| formula | symmetry | method | result |
|---|---|---|---|
| PbFe3O(PO4)3 | P21/m | r2SCAN+U | second-order elastic constant C11 111 GPa; second-order elastic constant C12 58.2 GPa; second-order elastic constant C13 60.1 GPa; second-order elastic constant C22 234 GPa; second-order elastic constant C23 70.1 GPa; second-order elastic constant C33 175 GPa |
| V3O5 | P-1 | r2SCAN+U | second-order elastic constant C44 88.6 GPa; second-order elastic constant C55 92.9 GPa; second-order elastic constant C66 94.4 GPa; second-order elastic constant C14 5.7 GPa; second-order elastic constant C15 2.1 GPa; second-order elastic constant C16 1.0 GPa |